Simulation summary

Formula	System	Functional	Remark	Harmonic frequency [cm^-1]
α-cristobalite SiO$_{2}$(101) surface with 4.9 single silanol groups per nm²	band of the O-H stretch of OH bonded to Si (one mode per cell) at the reacting site before the step Si-O-H* + HfCl4 → Si-O-HfCl3* + HCl (earlier: SiCl4 binds at O-H and loses Cl as HCl, then H2O replaces the grafted group's Cl with OH, releasing HCl (three times)), A$_{cell}$ = 1.6 nm²	PBEsol	such values missed their lab check in r2SCAN+rVV10	3757